Simulation summary

amorphous ternary oxide containing gallium and zinc in a mole ratio of 1 to 5, Zn atom (bonded to 5 O; 3.99 Å from the defect) at an O vacancy (charge 0; the missing O was bonded to 1 Ga and 2 Zn; nearest metals Zn at 1.6 Å, Zn at 1.6 Å, Ga at 2.4 Å, Zn at 2.7 Å and Zn at 2.8 Å)
functional: LAK on r2SCAN geometries
remark: such values missed their lab check; a learned potential made the glass
⁶⁷Zn C_Q: -23.1 MHz

amorphous ternary oxide containing indium and zinc in a mole ratio of 1 to 3, Zn atom (bonded to 4 O; 3.37 Å from the defect) at interstitial H (charge -1; as H on metal; nearest metals Zn at 1.6 Å, Zn at 2.4 Å, Zn at 2.4 Å, Zn at 2.7 Å and Zn at 3.2 Å)
functional: HSE06 on r2SCAN geometries
remark: such values missed their lab check; a learned potential made the glass; usually not the lowest form at this charge; includes a lasting rearrangement of the glass
⁶⁷Zn C_Q: -12.6 MHz

amorphous ternary oxide containing indium and zinc in a mole ratio of 1 to 5, Zn atom (bonded to 4 O; 3.95 Å from the defect) at interstitial H (charge -1; as H on metal; nearest metals Zn at 1.6 Å, In at 1.9 Å, Zn at 2.2 Å, Zn at 3.1 Å and In at 3.2 Å)
functional: LAK on r2SCAN geometries
remark: such values missed their lab check; a learned potential made the glass; usually not the lowest form at this charge; includes a lasting rearrangement of the glass; the sign means little, as η is near 1
⁶⁷Zn C_Q: 23.2 MHz

amorphous Ga-Zn oxide (Ga:Zn = 1:2), Zn atom (with a share of the trapped electrons; neighbours O at 1.93, 2.04 and 2.05 Å; nearest metal Zn at 2.48 Å; 4.13 Å from the defect) at interstitial H (charge -1; as a hydroxyl; nearest metals Zn at 2.3 Å, Zn at 2.4 Å, Zn at 2.6 Å, Zn at 2.7 Å and Ga at 3.0 Å)
functional: LAK on r2SCAN geometries
remark: such values missed their lab check; a learned potential made the glass; metals trap two of the electrons, and in HSE06 such forms are almost never as stable as charge +1; includes a lasting rearrangement of the glass
⁶⁷Zn C_Q: -17.0 MHz
quadrupole asymmetry parameter η: 0.49

amorphous ternary oxide containing gallium and zinc in a mole ratio of 1 to 1, Zn atom (with a share of the trapped electrons; neighbours O at 1.93, 2.01 and 2.05 Å; nearest metal Ga at 2.50 Å; 2.74 Å from the defect) at interstitial H (charge -1; as a hydroxyl; nearest metals Zn at 2.4 Å, Zn at 2.4 Å, Zn at 2.6 Å, Zn at 2.7 Å and Zn at 3.2 Å)
functional: HSE06 on r2SCAN geometries
remark: such values missed their lab check; a learned potential made the glass; metals trap two of the electrons; includes a lasting rearrangement of the glass
⁶⁷Zn C_Q: 17.0 MHz
quadrupole asymmetry parameter η: 0.65

amorphous In-Ga-Zn oxide (In:Ga:Zn = 2:1:3), Zn atom (bonded to 5 O at 2.00 to 2.14 Å), defect-free, quenched sample 7
functional: LAK on r2SCAN geometries
remark: such values missed their lab check; a learned potential made the glass
⁶⁷Zn C_Q: 7.8 MHz

amorphous In-Zn oxide (In:Zn = 1:2), Zn atom (bonded to 4 O; 2.46 Å from the defect) at interstitial H (charge +1; as a hydroxyl; nearest metals Zn at 2.5 Å, Zn at 2.5 Å, Zn at 2.7 Å, Zn at 2.7 Å and In at 2.8 Å)
functional: r2SCAN
remark: such values missed their lab check; a learned potential made the glass
⁶⁷Zn C_Q: 16.9 MHz
quadrupole asymmetry parameter η: 0.28